DFT results

| crystal | symmetry | case | theory | result |
|---|---|---|---|---|
| rhombohedral AuH2Li | R-3m, no. 166 | -3% [11-20] uniaxial strain | PBEsol | lowest q = 0 optical phonon frequency ν_opt (minus sign if imaginary) 234.9 cm^-1 |
| Al3P2As | P-4m2 | at 4 GPa | r²SCAN | lowest q = 0 optical phonon frequency ν_opt (minus sign if imaginary) 81.09 cm^-1; mean κ_lat (T = 300 K) 49.13 W/m·K; κ_lat ⊥ c at 300 K 57.56 W/m·K; lattice thermal conductivity in the c direction at 300 K 32.28 W/m·K; lattice thermal conductivity (κ_xx + κ_yy + κ_zz)/3 at 300 K with one isotope per element 49.13 W/m·K |
| tetragonal Al3Ga2Hf | P-4m2, no. 115 | - | PBEsol | lowest q = 0 optical phonon frequency ν_opt (minus sign if imaginary) 91.33 cm^-1 |
| hexagonal LuZn6Zr | P-6m2, no. 187 | - | MACE-MPA-0 (machine-learned potential) | lowest q = 0 optical phonon frequency ν_opt (minus sign if imaginary) 41.74 cm^-1 |